monoclinic SnSiGeC$_3$ (Cm, no. 8); TPSS (remark: doubtful: it includes the strain energy of another functional's geometry); ΔH$_{mix}$ relative to SnSi$_2$C$_3$ (P3m1) and SnGe$_2$C$_3$ (P3m1) -2.963 meV per atom